DFT results

With r2SCAN-D4/SMD//B3LYP-D4, we obtain for Si–N bond rupture upon H3PO4 attack on the silicon nitride model compound Si(NHSiH3)F2-NHSiH3 in aqueous media (1 M etchant, 3 more waters treated explicitly, associative channel) (remark: this method missed its lab check) a ΔG of the reactant complex vs. separated reactants (25 °C) of 24.6 kJ/mol, a G_rel of the 1st TS (forming Si–O bond, 25 °C, zero at separated reactants) of 28.7 kJ/mol, a ΔG of the first intermediate (adduct) vs. separated reactants at 25 °C of 21.8 kJ/mol, a ΔG(TS2, 2 H transfers) vs. separated reactants at 25 °C of 24.2 kJ/mol, a ΔG of the second intermediate vs. separated reactants (adduct, 25 °C) of -8.5 kJ/mol and a free energy of the third transition state (Si-N bond breaking) with respect to the isolated reactants at 25 °C of 6.1 kJ/mol.
Calculations on the transition state of the gas-phase ligand exchange CoCp2 + AlCl3 → CoCpCl + AlCpCl2 (doublet path, step 1 of 2) with ωB97X-D3(BJ) (remark: spin-contaminated) yield an Al–C distance (bond formed in the reaction) of 2.07 Å and a MBO of the Al–C bond that forms in the reaction of 0.71.
With RPBE//rev-vdW-DF2, we obtain for B2(ads) → 2 B(ads) on Ru(0001) an intrinsic activation energy of the surface step, from the adsorbed reactant of 0.70 eV.
Calculations on P on Si's site in beta-Si3N4 (space group P63/m) (charge -2, spin 1/2, about C1 symmetry, nucleus: Si with 4 N at 1.72 to 1.75 Å, 2.59 Å from the atom with the most spin) with DFT-HSE06 (remark: this charge is never the stable one; the isotropic part lacks core polarization) yield a ²⁹Si isotropic hf coupling (Axx + Ayy + Azz)/3 of -13.0 MHz and a ²⁹Si dipolar hyperfine coupling T (A∥ = a_iso + 2T) of -2.10 MHz.
With DFT-HSE06, we obtain for a Pd interstitial (Pd(i)) in alpha-germanium telluride (space group R3m, rhombohedral) (each chemical potential set to the energy per atom of the pure element) (remark: a lower state may be missing; a hybrid suits this metal reservoir poorly; not checked against measurements) an E_form (EF at midgap) of 0.02 eV, a defect charge state q (EF at midgap) of 0.00 e and a formation energy E_f of the defect with charge 0 for a Fermi level at the top of the valence band of 0.02 eV.
With r2SCAN with semicore states, we obtain for a Zn atom (bonded to 4 O at 1.96 to 2.06 Å) in amorphous mixed oxide of indium, gallium and zinc in the atomic proportions 1:1:4 (pristine, quenched model 4) (remark: such values missed their lab check; a learned potential made the glass) a ⁶⁷Zn NQCC (C_Q) of 23.8 MHz.
With PBEsol ΔSCF on HSE06+D3(BJ) geometries, we obtain for an O atom (bonded to 1 H at 0.97 Å and 2 Al at 1.76 to 1.96 Å; 2.1 Å into the amorphous Al2O3 from the interface) in a stack of amorphous Al2O3 on monolayer MoS2 (remark: atoms' shifts narrowly missed their lab check; one small model of the interface) an O 1s binding energy shift relative to the average inside the amorphous Al2O3 of 0.92 eV, an initial-state (IS) term of the O 1s core-level shift (CLS) with the mean line inside the amorphous Al2O3 taken as zero of 0.51 eV and a screening contribution to the O 1s binding energy shift relative to the average in the amorphous Al2O3 interior of 0.41 eV.
Calculations on the reaction Si2H6* → 2 SiH3* on Si-terminated CoSi2(111) precovered with 3.6 CO per nm² (surface cell area 1.12 nm²) with r2SCAN+rVV10//rev-vdW-DF2 (remark: not checked against measurements) yield a ΔE of reaction with adsorbates at infinite separation of -1.18 eV.